First-principles data

| Crystal | Symmetry | System | Method | Remark | Result |
|---|---|---|---|---|---|
| tetragonal Pd9Ag2Sn | No. 123 | neutral interstitial He atom (He_i), 24 atoms per supercell | r²SCAN-L | - | DOS within ~0.4 eV of E_F 0.814 states/eV per atom |
| Ir12CoRu2 | I4/m | - | GGA-PBEsol | - | DOS within ~0.4 eV of E_F 0.978 states/eV per atom; spin polarisation of the electronic states near the Fermi level -0.97 %; maximum spin magnetic moment on a single atom 0.758 μ_B; excess enthalpy over a mechanical mixture of I4/m Ir4Co and I4/m Ir4Ru 4.347 meV/atom |
| orthorhombic Ga4NP2Sb | No. 25 | - | r²SCAN+SOC | - | DOS within ~0.4 eV of E_F 0.113 states/eV per atom |
| MnRh4CuGa2 | P4/mmm | neutral Cu-on-Mn antisite, 32-atom cell | GGA-PBEsol | not the ground state | DOS within ~0.4 eV of E_F 0.756 states/eV per atom; spin polarisation of the electronic states near the Fermi level 23.13 %; cell spin magnetic moment 11.07 μ_B; maximum spin magnetic moment on a single atom 3.369 μ_B |